{"formula": "HfVGe", "sg": "I4/mmm", "case": "(101) surface, ending in half a plane of Hf over Ge", "xc": "r2SCAN", "E_vac − EF [eV]": 4.00}
{"formula": "BaCuScS3", "sg": "Cmcm", "case": "La on Ba's site", "xc": "r2SCAN with HSE06 band edges", "ε(+/0) − Ev [eV]": 1.74, "Ec − ε(+/0) [eV]": 0.03}